First-principles data

| compound | system | functional | remark | energy of the highest point on the proposed reaction path with respect to the isolated adsorbed products [eV] |
|---|---|---|---|---|
| surface reaction SiH3Cl* → SiH2Cl* + H* on the silicon-terminated (111) face of C54-phase TiSi2 at an initial N(CH3)2 coverage of 3.7 per nm² | periodic surface cell of 1.36 square nanometres | optB88-vdW//rev-vdW-DF2 | the same calculation in rev-vdW-DF2 missed its lab check on clean surfaces' barriers; the layer rearranges into a higher form than its reference, and a lower one may exist; no saddle, as the path falls straight to the products | 0.42 |
| surface reaction SiH3CH3_ad → SiH2CH3_ad + H_ad on Si-terminated TaSi2(10-12) in the presence of 6.5 coadsorbed I per nm² | periodic surface cell of 1.53 square nanometres | optB88-vdW//rev-vdW-DF2 | the same calculation in rev-vdW-DF2 missed its lab check on clean surfaces' barriers; an adsorbed state may be short-lived; the surface itself rearranges; the barrier may be far too high, as the path may not begin at the reactant's lowest pose; the layer rearranges into a higher form than its reference, and a lower one may exist; the search may have missed a lower arrangement of the layer; the barrier may be far too high, as the top wasn't joined to the reactant; getting through the layer probably has a higher barrier; no saddle, as the path falls straight to the products | 0.70 |